Hf3TiSe8 (space group R-3m), at 4.5 GPa
functional: rev-vdW-DF2
density of states within about 0.4 eV of the Fermi level: 0.210 states/eV per atom

La4Zn4Al3In (space group Pm), -2.25% uniaxial strain along [100]
functional: r2SCAN+SOC
density of states within about 0.4 eV of the Fermi level: 0.524 states/eV per atom

Zn2AgS4 (space group Fd-3m)
functional: r2SCAN
density of states within about 0.4 eV of the Fermi level: 0.842 states/eV per atom

gamma-GeTe (space group Pnma), at 2 GPa
functional: r2SCAN+rVV10
density of states within about 0.4 eV of the Fermi level: 0.140 states/eV per atom

VCoGe (space group Pnma), -0.8% biaxial strain in the (001) plane
functional: MGGAC
remark: doubtful: the average over energy may be far from the value at the Fermi level itself, and can even change the other way
density of states within about 0.4 eV of the Fermi level: 0.727 states/eV per atom

TiMo2SnS8 (space group P2/m), at 4 GPa
functional: r2SCAN
density of states within about 0.4 eV of the Fermi level: 0.306 states/eV per atom

Ag2BiGaSe4 (space group P-1), C2/m order
functional: r2SCAN
density of states within about 0.4 eV of the Fermi level: 0.187 states/eV per atom

Hf3Ti2Se7Te3 (space group P3m1), on the lattice of Hf3Zr2Se7Te3
functional: rev-vdW-DF2
density of states within about 0.4 eV of the Fermi level: 0.380 states/eV per atom

YIn2Hf3C5N (space group P1)
functional: r2SCAN
density of states within about 0.4 eV of the Fermi level: 0.385 states/eV per atom

MnWSe4 (space group P2/c)
functional: PBEsol
density of states within about 0.4 eV of the Fermi level: 0.570 states/eV per atom
spin polarisation near the Fermi level: -8.80 %
largest spin moment on one atom: 1.798 μB

AuCu2GaS4 (space group C2)
functional: PBEsol
density of states within about 0.4 eV of the Fermi level: 0.563 states/eV per atom
energy relative to the I-42m order: -2.238 meV/atom

Mo2ReSnS8 (space group Pmm2), Pmm2 order with 0% unlike pairs
functional: HSEsol
density of states within about 0.4 eV of the Fermi level: 0.057 states/eV per atom